{"compound": "NH adsorbed on (110)-oriented, Al/Ni-terminated NiAl after prior adsorption of 5.3 Al(CH3) per nm²", "system": "in-plane cell area 0.94 nm²", "method": "rev-vdW-DF2", "remark": "an adsorbed state may be short-lived", "shortest N-Ni distance (adsorbate N, surface Ni) [Å]": 2.01, "shortest N-Al distance (adsorbate N, surface Al) [Å]": 2.01, "d(N–H) in the adsorbate [Å]": 1.03}
{"compound": "N2 adsorbed on bare Ni(111)", "system": "coverage 1.20 per nm², intact", "method": "rev-vdW-DF2", "shortest adsorbate–surface N–Ni distance [Å]": 1.80}